the reaction Ir(CH2CHCH2)(CO)3* → Ir(CH2CCH2)(CO)3* + H* on Ir(211) precovered with 7.7 CO per nm², 1.82 nm² cell by rev-vdW-DF2 => C–H distance in the transition state, breaking bond 1.49 angstrom, transition-state imaginary-mode wavenumber with immobile slab atoms, sign dropped 641 1/cm, net atomic Bader charges summed over the adsorbate in the transition state -0.19 e, ΔE_ZPE‡ for the forward reaction -0.10 eV